First-principles data

Within MACE-MPA-0+D3(BJ) (machine-learned potential), In8Te2Se5S [Pm] is found to have an enthalpy of formation of -0.45 eV/atom.
Within PBE, LiAu7O4 [C2/m] is found to have an enthalpy of formation of -0.20 eV/atom.
orthorhombic TiTaO4 [No. 31] was studied in LDA (remark: doubtful: it includes the strain energy of another functional's geometry), where its enthalpy of formation equals -3.20 eV/atom.
Within PET-OMAD-S (machine-learned potential), tetragonal Zr4CBi4 [No. 139] is found to have an enthalpy of formation of 0.22 eV/atom.
hexagonal ReMoSe4 [No. 187] was studied in SevenNet-l3i5 (machine-learned potential) (remark: doubtful: it includes the strain energy of another functional's geometry), where its enthalpy of formation equals -0.36 eV/atom.
Within PET-OMat-S (machine-learned potential), trigonal Sn3CGe2 [No. 156] is found to have an enthalpy of formation of 0.48 eV/atom.
Within PBEsol, cubic TiAl3N4 [No. 221] (remark: doubtful: it includes the strain energy of another functional's geometry) is found to have an enthalpy of formation of -1.61 eV/atom.
ScTiH4 [R-3m] was studied in PET-MAD-S 1.6 (machine-learned potential), where its enthalpy of formation equals -0.60 eV/atom.
Within LAK, Li4YVO6 [C2] (remark: doubtful: it includes the strain energy of another functional's geometry) is found to have an enthalpy of formation of -2.68 eV/atom.
Within PET-OMat-S (machine-learned potential), trigonal YAlN2 [No. 164] is found to have an enthalpy of formation of -1.27 eV/atom.
orthorhombic InGaPAs [No. 25] was studied in PBEsol+D3(BJ) (remark: doubtful: it includes the strain energy of another functional's geometry), where its enthalpy of formation equals -0.20 eV/atom.
rhombohedral Co3Au3Sn2 [No. 160] was studied in optB88-vdW (remark: doubtful: it includes the strain energy of another functional's geometry), where its enthalpy of formation equals 0.31 eV/atom.
tetragonal CaPbSn2O6 [No. 123] was studied in PBE, where its enthalpy of formation equals -1.71 eV/atom.
monoclinic SrCaCd4As4 [No. 12] was studied in r2SCAN, where its enthalpy of formation equals -0.77 eV/atom.
rhombohedral Sc2CN [No. 166] was studied in LDA, where its enthalpy of formation equals -1.42 eV/atom.
Within PET-MAD-S 1.6 (machine-learned potential), monoclinic GeSi2N4 [No. 6] is found to have an enthalpy of formation of -0.93 eV/atom.